Simulation summary

1. bare Rh(111), Cl atom (bonded to W, and to 2 Rh of the surface; one of 2 alike) of intact adsorbed WCl6, coverage 1.01 per nm²: RPBE ΔSCF on r2SCAN+rVV10 geometries (remark: its lab check passed, but had no case like this; at best metastable, as a reacted form is lower) core-level Cl 2p3/2 binding energy (from the Fermi level, calibrated to one measured line) 199.11 eV
2. Ni in Fm-3m, step along [011] on the (100) surface, unreconstructed, one layer high, from the vicinal (11 -1 1) surface with terraces 13.5 Å wide: RPBE on rescaled PBEsol geometries (remark: such dipoles came out smaller than the few measured ones) step dipole moment per period (positive if it lowers the work function) 0.071 D
3. Mo(CH2CHCHCH2)3 adsorbed on Mo(110) precovered with 9.1 NH per nm², 1.75 nm² cell: rev-vdW-DF2 (remark: this method missed its lab check on clean surfaces; an adsorbed state may be short-lived; the layer has a lower arrangement that the search missed) adsorption energy (negative if bound) -1.46 eV
4. amorphous In-Ga-Zn-O (In:Ga:Zn = 2:1:2), O atom (of a hydroxyl; neighbours In at 2.16 Å (which has 5 O), In at 2.22 Å (5 O), Zn at 2.33 Å (5 O); H at 0.981 Å; 0.98 Å from the defect) at two interstitial H from a split H2 (charge 0; as one H on metal and a hydroxyl; the metals nearest to either H are Zn at 1.6 Å, In at 2.7 Å, In at 2.8 Å, Zn at 2.8 Å and In at 3.1 Å): LAK on r2SCAN geometries (remark: such values missed their lab check; a learned potential made the glass) quadrupole coupling C_Q of ¹⁷O -5.59 MHz, field-gradient asymmetry η 0.49
5. glassy La2Si2O7, one Ne atom, at one cell's bottleneck, in a ring of 4 La and 4 O atoms, centred 1.61 Å from the nearest atom of the undisturbed glass, closest contact Ne to O 2.23 Å: PBE0-D3(BJ) on r2SCAN+rVV10 geometries (remark: not checked against measurements; a learned potential made the glass; bonds of the glass change) barrier to permeation (highest point of the easiest path through the glass, relative to the free gas) 1.42 eV, barrier to diffusion (highest point of the easiest path through the glass, relative to the lowest site) 1.18 eV
6. lone Re ad-atom on Hf(0001): PBEsol (remark: the same calculation in r2SCAN+rVV10 missed its lab check on metal adatoms) adsorption energy from the free atom (negative if bound) -6.929 eV
7. polar orthorhombic (Pca21) HfO2 with La on 3.12% of the cation sites, Y on 3.12% of the cation sites and compensating vacancies on 1.56% of the O sites, stress-free, one quasi-random Hf30LaYO63 cell, single domain, axis 1 the long one and 3 along the polarization as counted from fluorite: LDA (remark: not checked against measurements) piezoelectric constant d33 -3.0 pm/V, piezoelectric constant d31 -0.9 pm/V, piezoelectric constant d32 -2.5 pm/V, piezoelectric constant d15 -1.5 pm/V, piezoelectric constant d24 7.1 pm/V, piezoelectric constant d33,f of a clamped film (along c) -4.15 pm/V
8. cleavage of the Si–Ge bond by aqueous NH2O⁻ in the Si(OH)3-GeH3 cluster model of SiGe, 3 additional explicit H₂O, etchant at 1 mol L⁻¹, associative reaction path: ωB97M-V/SMD//B3LYP-D4 (remark: this method missed its lab check) electronic energy of the product complex relative to the separated reactants -167.3 kJ/mol
9. zinc blende InP in F-43m, #216, S–P defect pair (SP–PIn), charge +1, atom: P with 3 P at 2.25 Å, part of the defect: r2SCAN ΔSCF (remark: such values missed their lab check, which had only other elements; one k-point can split like atoms by about 0.3 eV) core-level P 2p binding-energy shift (relative to the perfect crystal) 1.90 eV, initial-state part of the P 2p shift (relative to the perfect crystal) 1.60 eV, final-state (screening) part of the P 2p shift (relative to the perfect crystal) 0.30 eV
10. HfSi2 in Cmcm, #63, substrate-free layer, 1.09 nm thick, parallel to the (001) plane, thickness of 6 atomic planes: PBEsol on rescaled r2SCAN geometries (remark: this method missed its lab check on elements' work functions) work function 4.35 eV
11. Cu in Fm-3m, #225, (100) cleavage through a layer of interstitial N, N areal density 3.92 nm⁻², i.e. 1 per 4 in-plane primitive cells, uncharged cell, interlayer spacing 1.79 Å at the cut: r2SCAN+rVV10 on r2SCAN geometries (remark: not checked against measurements) change in the rigid work of separation per N atom (from the pure crystal's) -1.49 eV, peak traction (in rigid separation, estimated at r2SCAN's peak opening) 20.6 GPa, relative change in the peak traction (from the pure crystal's, estimated at r2SCAN's peak opening) -18.5 %
12. cubic BN, B-site Mn (MnB), charge +2, spin 1, about Td symmetry, nucleus: B with 4 N at 1.55 to 1.57 Å, 4.44 Å from the atom with the most spin, mean of 12 alike: HSE06 quadrupole coupling eQVzz/h of ¹¹B -0.23 MHz, field-gradient asymmetry η 0.51, net spin on the atom (in its Voronoi cell) 0.001 electrons
13. a bilayer of GaSe-type Ga2SSe (Se-Ga-Ga-S from the bottom) on GaSe-type Ga2SSe (S-Ga-Ga-Se from the bottom) midway between AbbA BaaB and AbbA CbbC stacking, sites lettered from the bottom, anions in capitals: r2SCAN+rVV10 (remark: not checked against measurements) energy relative to AbbA BaaB stacking 14.31 meV per unit cell, interlayer spacing between the facing atomic planes 3.438 Å
14. amorphous gallium-zinc oxide (1:5 Ga:Zn), O atom (bonded to 1 Ga and 3 Zn; 3.03 Å from the defect) at an O vacancy (charge +2; the missing O was bonded to 1 Ga and 2 Zn; nearest metals Zn at 2.0 Å, Zn at 2.7 Å, Ga at 2.7 Å, Zn at 2.8 Å and Zn at 3.0 Å): HSE06 on r2SCAN geometries (remark: such values missed their lab check; a learned potential made the glass; includes a lasting rearrangement of the glass) quadrupole coupling C_Q of ¹⁷O 2.96 MHz
15. baddeleyite-type HfO2, W–Ca defect pair (WHf–CaHf), charge -2, spin 1, about C1 symmetry, nucleus: Hf with 7 O at 2.05 to 2.23 Å, 3.41 Å from the atom with the most spin: r2SCAN on HSE06 geometries (remark: hardly checked against measurements for such a metal; the isotropic part lacks core polarization) isotropic ¹⁷⁷Hf hyperfine coupling a 4.71 MHz, axial ¹⁷⁷Hf hyperfine coupling b (A∥ = a + 2b) 0.13 MHz
16. O vacancy near the interface of amorphous SiO2 on one-layer MoS2, a-SiO2 side of interface 1, d = 1.8 Å: TASK (remark: one site in one model; a metastable level in HSE06; includes a wider rearrangement of the stack; the same calculation in HSE06 missed its lab check) transition level above valence band of monolayer MoS2 (+2/+1) 0.14 eV
17. F-43m ZnTe host with bromine incorporated at 1.56% of the tellurium lattice positions (2.8×10²⁰ cm⁻³), periodically arranged neutral impurities, cell dimensions from r2SCAN+rVV10 for the undoped crystal, no spin-orbit interaction: r2SCAN (remark: the same calculation in HSE06 missed its lab check) calculated change in the band gap on doping (between the host-like band edges) -0.109 eV
18. aqueous HF + H3O⁺ etch step on an oxidized Ge nitride surface (cluster GeF3-NHGe(OH)3, Ge-N bond broken), associative route in 1 M pre-associated etchant with 3 extra explicit solvent waters: PBE0-D3(BJ)/SMD//B3LYP-D4 (remark: this method missed its lab check; the change with temperature is unreliable; rough, as its top isn't a saddle) log10 of the Eyring rate per bond in s⁻¹ (80 °C, 1 mol/L of preassociated etchant) 6.5
19. precursor complex in the gas-phase ligand metathesis of ReF6 with AlI3 giving ReF5I and AlFI2, spin doublet: ωB97X-D3(BJ) entropy at 298 K and 1 bar relative to the separated reactants -159.2 J/(mol K), total Hirshfeld charge on the first reactant's atoms 0.26 e, net spin population on the first reactant's atoms 1.00
20. amorphous In-Ga-Zn oxide (In:Ga:Zn = 10:1:1), O atom (bonded to 3 In and 1 Ga at 1.99 to 2.48 Å), defect-free, quenched sample 6: r2SCAN with semicore states (remark: such values missed their lab check; a learned potential made the glass; the sign means little, as η is near 1) quadrupole coupling C_Q of ¹⁷O -3.00 MHz
21. HBr/m-ZrO2(-111) at a coverage of 10.5 HBr per nm², starting from the clean surface, surface area of 1.33 nm² per cell: HSE06//r2SCAN+rVV10 (remark: a rebuilt layer, which a real surface needn't reach) highest occupied level of the slab's upper half (relative to vacuum) -6.58 eV, lowest unoccupied level of the slab's upper half (relative to vacuum) -3.24 eV
22. clean (10-10) surface of InN, reaction Ga(C2H5)3(g) → Ga(C2H5)2* + C2H5* (dissociative adsorption; Ga(C2H5)2 goes to the N atom and C2H5 to the In atom) at two top atoms that face each other across a trough (bare In and bare N), A = 1.61 nm² per surface cell: r2SCAN+rVV10 Ga-N distance at the transition state (a bond that the reaction forms) 2.02 Å, C-In distance at the transition state (a bond that the reaction forms) 2.41 Å, Ga-C distance at the transition state (a bond that the reaction breaks) 2.18 Å, lower bound on the transition state's imaginary frequency 359 cm-1
23. cassiterite (SnO2), Zn–Zn defect pair (ZnSn–ZnSn), charge -3, spin 1/2, about Cs symmetry, nucleus: Sn with 6 O at 2.00 to 2.08 Å, 4.66 Å from the atom with the most spin: DD-PBE0 on HSE06 geometries net spin on the atom (in its Voronoi cell) -0.001 electrons
24. CaF2(111) surface, reaction Ca* + F* + Zn(C2H5)2(g) → Ca(C2H5)* + ZnF(C2H5)(g) at a top Ca atom (originally bonded to 7 F), surface area of 1.52 nm² per cell: rev-vdW-DF2//r2SCAN+rVV10 (remark: not checked against measurements) reaction energy of the ligand's uptake 2.03 eV